DFT results

crystal & symmetry & system & theory & remark & result \\
\hline
monoclinic Sn$_{4}$Ge$_{3}$Si$_{5}$ & Cm & biaxially strained by +3% in the (100) plane & DFT-PBEsol & - & ΔE vs. the undeformed cell 14.15 meV per atom; mean in-plane stress (negative in compression) 2.815 GPa \\
Co5Ge2Si3 & C2/m & +0.75% biaxial strain in the (001) plane & MACE-MPA-0 (machine-learned potential) & - & ΔE vs. the undeformed cell 0.743 meV per atom; mean in-plane stress (negative in compression) 1.383 GPa \\
Pd3AuSn2 & P-3m1 & +2% uniaxial strain along [1-100] & PET-OMat-S (machine-learned potential) & - & ΔE vs. the undeformed cell 1.168 meV per atom; σ (uniaxial, tension positive) 1.018 GPa \\
monoclinic ordered Ge$_{0.5}$Si$_{2.5}$N$_{4}$ & Pm & (100) biaxial strain, ε$_{∥}$ = -3.6%, ε$_{⊥}$ = 0 & DFT (r2SCAN) & - & ΔE vs. the undeformed cell 55.39 meV per atom; mean in-plane stress (negative in compression) -24.66 GPa \\
TaSbO5 & P2/m & +2.4% biaxial strain in the (001) plane & DFT-PBEsol & doubtful & ΔE vs. the undeformed cell 19.43 meV per atom \\
ordered W$_{0.5}$Mo$_{0.5}$Se$_{2}$ & - & 2D sheet, +3% in-plane biaxial strain & DFT-PBEsol & - & ΔE vs. the undeformed cell 23.30 meV per atom; average in-plane stress σ$_{2D}$ (+ tensile, − compressive) 3.940 N/m \\
monoclinic Li$_{2}$TaNbO$_{6}$ & C2 & (100) biaxial strain, ε$_{∥}$ = +2%, ε$_{⊥}$ = 0 & SevenNet-0 (machine-learned potential) & - & ΔE vs. the undeformed cell 4.219 meV per atom; mean in-plane stress (negative in compression) 2.613 GPa \\
orthorhombic ordered W$_{0.5}$Mo$_{0.5}$O$_{3}$ & Pmm2 & under uniaxial strain of -0.75% in the [001] direction & DFT-PBEsol & - & ΔE vs. the undeformed cell 0.581 meV per atom; σ (uniaxial, tension positive) -1.276 GPa \\
rhombohedral MgZnSn$_{2}$O$_{6}$ & R3 & biaxially strained by +1.5% in the (0001) plane & DFT-PBEsol & - & ΔE vs. the undeformed cell 5.472 meV per atom; mean in-plane stress (negative in compression) 5.083 GPa \\
tetragonal Sr$_{2}$HfSnO$_{6}$ & I4/m & under uniaxial strain of +2% in the [110] direction & DFT (LDA) & - & ΔE vs. the undeformed cell 4.048 meV per atom; σ (uniaxial, tension positive) 4.914 GPa \\
orthorhombic Au$_{3}$Cu$_{4}$ & Imm2 & (001) biaxial strain, ε$_{∥}$ = +2%, ε$_{⊥}$ = 0 & PET-OMAD-S (machine-learned potential) & - & ΔE vs. the undeformed cell 10.60 meV per atom; mean in-plane stress (negative in compression) 5.816 GPa \\
calcite-type SrCO$_{3}$ & - & under uniaxial strain of +3% in the [1$\bar{1}$00] direction & SevenNet-l3i5+D3(BJ) (machine-learned potential) & - & ΔE vs. the undeformed cell 2.338 meV per atom; σ (uniaxial, tension positive) 1.780 GPa \\
B20 CoSi & P2$_{1}$3 & biaxially strained by +1.5% in the (001) plane & GFN1-xTB (tight binding) & - & ΔE vs. the undeformed cell 5.243 meV per atom; mean in-plane stress (negative in compression) 4.709 GPa \\
orthorhombic Mn$_{2}$CoNi & Pmmm & (010) biaxial strain, ε$_{∥}$ = +2.4%, ε$_{⊥}$ = 0 & MEAM (force field) & - & ΔE vs. the undeformed cell 14.74 meV per atom; mean in-plane stress (negative in compression) 8.038 GPa \\
orthorhombic TaNbO$_{5}$ & Pmn2$_{1}$ & under uniaxial strain of -3% in the [001] direction & DFT (r2SCAN) & - & ΔE vs. the undeformed cell 9.352 meV per atom; σ (uniaxial, tension positive) -6.973 GPa \\
WMoAl10 & P312 & +1% biaxial strain in the (0001) plane & PET-OMAD-S (machine-learned potential) & - & ΔE vs. the undeformed cell 2.356 meV per atom; mean in-plane stress (negative in compression) 2.459 GPa \\
rhombohedral Sn$_{3}$Ge$_{4}$Se$_{4}$Te$_{3}$ & R3m & biaxially strained by +2.4% in the (0001) plane & DFT-PBEsol & - & ΔE vs. the undeformed cell 7.641 meV per atom; mean in-plane stress (negative in compression) 1.993 GPa \\
hexagonal NaLiBa$_{2}$As$_{2}$ & P$\bar{6}$2m & biaxially strained by +3% in the (10$\bar{1}$0) plane & CHGNet 0.3.0 (machine-learned potential) & - & ΔE vs. the undeformed cell 4.079 meV per atom; mean in-plane stress (negative in compression) 0.782 GPa \\
4H-SiC & - & (0001) biaxial strain, ε$_{∥}$ = +1%, ε$_{⊥}$ = 0 & GFN1-xTB (tight binding) & - & ΔE vs. the undeformed cell 3.603 meV per atom; mean in-plane stress (negative in compression) 5.000 GPa \\
trigonal SnSi$_{2}$Ge$_{3}$ & P3m1 & (11$\bar{2}$0) biaxial strain, ε$_{∥}$ = -2.4%, ε$_{⊥}$ = 0 & DFT-PBE & - & ΔE vs. the undeformed cell 14.28 meV per atom; mean in-plane stress (negative in compression) -3.938 GPa \\
tetragonal BaSrTi$_{2}$O$_{6}$ & P4/mmm & biaxially strained by -1% in the (110) plane & DFT (r2SCAN) & - & ΔE vs. the undeformed cell 3.365 meV per atom; mean in-plane stress (negative in compression) -4.061 GPa \\
WMo$_{2}$S$_{6}$ & - & 2D sheet, +0.8% in-plane biaxial strain & CHGNet 0.3.0+D3(BJ) (machine-learned potential) & - & ΔE vs. the undeformed cell 1.834 meV per atom; average in-plane stress σ$_{2D}$ (+ tensile, − compressive) 1.263 N/m \\
tetragonal CaTiO3 & I4/mcm & +0.75% uniaxial strain along [100] & PET-MAD-S 1.6 (machine-learned potential) & - & ΔE vs. the undeformed cell 0.498 meV per atom; σ (uniaxial, tension positive) 1.866 GPa \\
TaSi3C4 & Cm & +0.5% biaxial strain in the (100) plane & PET-OMat-S (machine-learned potential) & - & ΔE vs. the undeformed cell 0.598 meV per atom; mean in-plane stress (negative in compression) 1.831 GPa \\